compound & space group & case & method & remark & result & lab value \\
\hline
Pt2S2SeTe & Cm & (010) surface, 3.8 Å thick layer & PBE & - & CBM depth below vacuum 4.3 eV & - \\
Ga2Al2Sb3As & Fmm2 & - & r2SCAN & doubtful: it includes the strain energy of another functional's geometry & enthalpy of formation -0.3 eV per atom & - \\
β-germanium nitride & P63/m & - & PBEsol & - & calculated density 5.247 g/cm³; avg. NN distance rNN 1.837 Å; lattice parameter a 8.057 Å; c 3.084 Å; mean nearest-neighbour (NN) distance of germanium for a coordination number of 4 1.841 Å & a = 8.032, c = 3.078 Å (β); Ge3N4 (rhombohedral, R-3): density 5.25 g/cm³ (pycnometry) \\
AlInGa2S6 & R3 & - & PBE+D3(BJ) & - & harmonic average of the effective mass of holes over crystal directions 0.639 mₑ; ΔH_mix relative to InGaS3 (R3c) and AlGaS3 (R3c) 2.294 meV atom⁻¹ & - \\
InAl2Sb3 & P3m1 & (11-20) surface, 4.4 Å film & PW91 & - & E_vac − E_VBM 4.9 eV & - \\
ordered Hf0.8Ti0.2N & R-3m & neutral N vacancy (V_N) (site 2 of 3), 30-atom supercell & PBE & - & DOS within ~0.4 eV of EF 0.360 states/eV per atom & - \\
Sn2PtS3Se3 & Cm & sheet, 2 layers & r²SCAN+rVV10 & doubtful & CBM depth below vacuum 4.9 eV & - \\
ζ-Nb4C3 & - & (11-20) surface, 6.2 Å thick layer & PBE & - & theoretical bandgap energy 0.0 eV & - \\
magnesium orthostannate & Pbam & (100) surface, 13.0 Å thick layer & PBEsol+D3 & - & CBM depth below vacuum 4.8 eV & - \\
B2S2Te & - & neutral Te vacancy (V_Te) in a sheet, 35-atom supercell & PBE & doubtful & electron work function 3.7 eV & - \\
Hf2Ti2P3 & R3 & neutral P self-interstitial (P_i), pure-element reservoirs, 28-atom supercell & PBE & - & E_f 2.9 eV & - \\
gold & - & (311) film, ~9 Å thick, outermost Au replaced by Al & PBEsol & - & DOS within ~0.2 eV of EF 0.369 states/eV per atom & - \\
GeIn3SbSe7 & P3m1 & neutral Se vacancy (V_Se) (site 4 of 7), 36-atom supercell & HSE06 & - & theoretical largest eigenvalue gap in the neighborhood of the Fermi level 0.342 eV & - \\
YAuPb & F-43m & - & PBEsol & - & DOS within ~0.4 eV of EF 0.120 states/eV per atom & - \\
Sb2STe2 & R3m & sheet, 3-layer & PBE+D3(BJ) & doubtful & E_vac − E_VBM 5.7 eV & - \\
HfNbSnS6 & P3m1 & substitutional Cl on the S site (Cl_S) (site 5 of 6), 1-in-24 replacement & PBE & doubtful: the average over energy may be far from the value at the Fermi level itself, and can even change the other way & DOS within ~0.4 eV of EF 0.226 states/eV per atom & - \\
Ta2NbC3 & Immm & (001) surface, 14.3 Å thick layer & PBE & - & DOS within ~0.2 eV of EF 0.417 states/eV per atom & - \\
MnSb & P63/mmc & (10-10) surface, 13.8 Å film & PBEsol & - & electron work function 4.6 eV & - \\
CdSiAs2 & R3m & (11-20) surface, 8.3 Å film & PBE & - & theoretical bandgap energy 0.4 eV & bulk CdSiAs2 (chalcopyrite, I-42d): band gap 1.55 eV (at Γ) \\
Ga4Al2As3P3 & P1 & - & GFN1-xTB (tight binding) & - & cell volume per atom 22 A^3/atom & - \\
LiGaTaS4 & Imma & - & PBEsol & - & calculated density 4.781 g/cm³; avg. NN distance rNN 2.397 Å; lattice parameter a 6.924 Å; lattice parameter b 7.244 Å; c 10.69 Å; mean nearest-neighbour (NN) distance of tantalum for a coordination number of 6 2.459 Å & - \\
TiMoGeSi3 & C2 & - & PET-OMat-S (machine-learned potential) & - & cell volume per atom 14 A^3/atom & - \\
ordered MgBr1.5Cl0.5 & - & sheet & HSE06@PBE & - & CBM depth below vacuum 2.8 eV & - \\
LiBi2 & Cmcm & - & PBEsol & - & cell volume per atom 27 A^3/atom & - \\